SevenNet-l3i5 (machine-learned potential) run on LiF (Fm-3m), O substituting for F, 1 in 16 finished: substitution energy = 4.01 eV
GGA-PBEsol run on Mg3CdO4 (P-4m2, #115), Al at the Mg position (AlMg) (site 2 of 2), sublattice concentration 1/12 finished: substitution energy = -0.76 eV
GGA-PBE run on orthorhombic caesium aluminium hydride, Co at the Al position (CoAl), sublattice concentration 1/4 finished: substitution energy = 0.77 eV
optB88-vdW run on HfO2 (hafnium(IV) oxide) (Pca21, #29), N at the O position (NO) (3-fold site), sublattice concentration 1/16 (remark: doubtful: it includes the strain energy of another functional's geometry) finished: substitution energy = 4.95 eV
rVV10 run on beta-tin Si (I41/amd), Pb substituting for Si, 1 in 32 (remark: doubtful: it includes the strain energy of another functional's geometry) finished: substitution energy = 1.00 eV
MACE-MPA-0 (machine-learned potential) run on HfZr2TiO8 (Fmm2), Cl substituting for O (4-fold site), 1 in 16 finished: substitution energy = 3.13 eV
PBE+D3(BJ) run on SnP (tin monophosphide) (P-3m1, #164), Bi at the Sn position (BiSn), sublattice concentration 1/18 finished: substitution energy = 0.61 eV
PBE+D3(BJ) run on TiZrSe4 (P2/m, #10), La at the Zr position (LaZr), (100)-oriented, in-plane biaxial strain of +2.4%, 1 of 4 sites doped finished: substitution energy = 0.22 eV
PET-OMat-S (machine-learned potential) run on Cu2ZnSnS4 (copper zinc tin sulphide) (I-4, #82), vanadium at the Sn position, sublattice concentration 1/4 finished: substitution energy = -0.76 eV
GGA-PBEsol run on zinc blende SiGe, P at the Si position (PSi), sublattice concentration 1/16 finished: substitution energy = 0.47 eV
PET-OMat-S (machine-learned potential) run on ZnCuS2 (P3m1, #156), Au at the Cu position (AuCu), (0001)-oriented, in-plane biaxial strain of +2%, 1 of 9 sites doped finished: substitution energy = 0.71 eV
r²SCAN run on WNbCN (P3m1, #156), Hf at the W position (HfW), sublattice concentration 1/9 (remark: doubtful: it includes the strain energy of another functional's geometry) finished: substitution energy = -2.41 eV
optB88-vdW run on α-titanium, substitutional Zr dopant (ZrTi), sublattice concentration 1/36 (remark: doubtful: it includes the strain energy of another functional's geometry) finished: substitution energy = 0.24 eV
SevenNet-l3i5 (machine-learned potential) run on Cd2BaP2 (P-3m1, #164), S at the P position (SP), sublattice concentration 1/12 finished: substitution energy = -0.98 eV
GGA-PBE run on TiSiC2 (Cm, #8), N at the C position (NC) (site 3 of 10), sublattice concentration 1/20 finished: substitution energy = -2.31 eV
GGA-PBE run on Pb2CGe (R3m, #160), B at the C position (BC), sublattice concentration 1/7 finished: substitution energy = -1.33 eV
PBEsol+D3(BJ) run on CuBiSCl2 (Cmcm), Se substituting for S, 1 in 6 (remark: doubtful: it includes the strain energy of another functional's geometry) finished: substitution energy = 0.42 eV
r²SCAN run on In2GaN3 (P3m1), Sn substituting for In (site 4 of 4), 1 in 12 (remark: doubtful: it includes the strain energy of another functional's geometry) finished: substitution energy = 0.49 eV
GGA-PBE run on Pt2MoSi3 (Pmc21, #26), Zn at the Si position (ZnSi) (next to 2 Mo, 4 Pt and 2 Si), sublattice concentration 1/12 (remark: doubtful: it includes the strain energy of another functional's geometry) finished: substitution energy = 0.87 eV
PBE+D3(BJ) run on tetragonal bismuth(III) oxyiodide (P4/nmm, #129), Cd at the Bi position (CdBi), sublattice concentration 1/8 finished: substitution energy = 1.47 eV
GGA-PBEsol run on VF2 (P42/mnm), H substituting for F, under +0.5% of biaxial strain in the (001) plane, 1 in 16 finished: substitution energy = 4.05 eV
SevenNet-l3i5 (machine-learned potential) run on GeC (germanium carbide) (Cm, #8), In at the Ge position (InGe) (site 5 of 5), sublattice concentration 1/15 finished: substitution energy = 1.61 eV
GGA-PBEsol run on SnNa3 (I4/mmm, #139), In at the Sn position (InSn), sublattice concentration 1/8 (remark: doubtful) finished: substitution energy = 0.40 eV
r²SCAN run on Al2GaIn3Sb6 (P-4m2, #115), Ge at the In position (GeIn) (site 1 of 2), sublattice concentration 1/6 (remark: doubtful) finished: substitution energy = 1.24 eV
GGA-PBEsol run on CuSe2 (copper diselenide) (Pa-3, #205), Ni at the Cu position (NiCu), sublattice concentration 1/8 finished: substitution energy = -0.64 eV
r²SCAN run on Cs4Au7Sn2 (R-3m), Al substituting for Sn, 1 in 4 finished: substitution energy = -0.05 eV
GGA-PBEsol run on Ge3Si5 (Pmm2, #25), P at the Ge position (PGe) (site 2 of 2), (001)-oriented, in-plane biaxial strain of +1.5%, 1 of 12 sites doped finished: substitution energy = 0.27 eV
rVV10 run on Sn4RuMg (I4/mcm, #140), Cd at the Mg position (CdMg), sublattice concentration 1/4 (remark: doubtful: it includes the strain energy of another functional's geometry) finished: substitution energy = 0.68 eV
GGA-PBEsol run on 4H-zinc monosulfide, Ga at the Zn position (GaZn) (site 1 of 2), sublattice concentration 1/16 finished: substitution energy = 1.61 eV
PET-OMat-S+D3(BJ) (machine-learned potential) run on Ga5InAs6 (P3m1, #156), Zn at the Ga position (ZnGa) (site 2 of 5), sublattice concentration 1/20 finished: substitution energy = 0.40 eV
r²SCAN run on VTi2HfO8 (Cmm2, #35), Ga at the Ti position (Ga(Ti)) (site 2 of 2), sublattice concentration 1/4 finished: substitution energy = 3.94 eV
PET-OMAD-S (machine-learned potential) run on perovskite MgCNi3, S at the C position (SC), sublattice concentration 1/8 finished: substitution energy = -0.29 eV